Simulation summary

## Fe6ZnGa in P2/m
WC results
net magnetization: 1.70 μB/atom

## HgZn$_3$S$_4$ in P3m1, -0.75% biaxial strain in the (0001) plane
PBEsol results
harmonic average of the effective mass of holes over crystal directions: 0.365 m₀

## Co$_2$AgCu in R3m
EAM (force field) results
mean atomic volume: 13.1 Å3/atom

## W$_3$MoTe$_8$ in Pmm2, -1.5% biaxial strain in the (010) plane
rev-vdW-DF2 results
longest Mo bond length in the first coordination shell: 2.724 Å
lattice strain perpendicular to the (010) planes: 0.768 %